reaction Co(iPr-amd)2(g) + 7/18 (CH3)2NNH2(g) → Co(s) + 17/9 HiPr-amd(g) + 7/18 CH3NCH2(g) + 5/18 CH3CN(g) + 1/3 HCN(g), HiPr-amd: N,N'-diisopropylacetamidine, iPr-amd: N,N'-diisopropylacetamidinate | rev-vdW-DF2 (remark: this method missed its lab check, putting depositions too far uphill) | electronic reaction energy -0.71 eV | reaction free energy with each gas at 1 bar (200 °C) -2.17 eV | reaction free energy with each gas at 1 bar (300 °C) -2.45 eV | reaction free energy with each gas at 1 bar (400 °C) -2.73 eV
reaction Mo(PF3)6(g) + O2(g) → Mo(s) + 2 POF3(g) + 4 PF3(g) | RPBE//rev-vdW-DF2 (remark: this method missed its lab check, putting depositions too far uphill) | electronic reaction energy -3.30 eV | reaction free energy with each gas at 1 bar (200 °C) -6.72 eV | reaction free energy with each gas at 1 bar (300 °C) -7.37 eV | reaction free energy with each gas at 1 bar (400 °C) -8.01 eV
the reaction 1/2 [Cu(Me-amd)]2(g) + 1/2 CH3CH2OH(g) → Cu(s) + HMe-amd(g) + 1/2 CH3CHO(g), HMe-amd: N,N'-dimethylacetamidine, Me-amd: N,N'-dimethylacetamidinate | rev-vdW-DF2 (remark: this method missed its lab check, putting depositions too far uphill) | electronic reaction energy -0.25 eV | reaction free energy with each gas at 1 bar (200 °C) -0.77 eV | reaction free energy with each gas at 1 bar (300 °C) -0.87 eV | reaction free energy with each gas at 1 bar (400 °C) -0.97 eV